First-principles data

Mg3PAs (Pmm2) | r2SCAN | electron effective mass 0.37 mₑ
SrPbZr2O6 (I-42m), -1.5% biaxial strain in the (001) plane | PBEsol (remark: doubtful) | electron effective mass 0.50 mₑ
KScCd2F8 (Cm) | PBE | electron effective mass 0.70 mₑ
AlGa2N3 (Cc), uniaxial strain ∥ [100]: -0.5% | PBE | electron effective mass 0.22 mₑ
Cs2LiInCl6 (R-3m) | PBEsol | electron effective mass 0.72 mₑ
Zn2InAl3O8 (R-3m) | PBEsol | electron effective mass 0.30 mₑ
Ti3N2O3 (Cmc21) | AM05 | electron effective mass 1.34 mₑ
CdBe4S3Se2 (R3m) | r2SCAN+D4 | electron effective mass 0.52 mₑ
Na2TaNbO6 (P4/mmm), (001) in-plane biaxial strain of -4.5%, no out-of-plane cell relaxation | PBE (remark: doubtful) | electron effective mass 0.36 mₑ
Sr2PbSnF8 (P4mm) | GLLB-SC | electron effective mass 0.66 mₑ
AgP2 (P21/c), ε_biax = -2% in the (001) plane | PBEsol (remark: doubtful) | electron effective mass 0.44 mₑ
Cs2PtC2 (P-3m1) | r2SCAN+rVV10 | electron effective mass 0.32 mₑ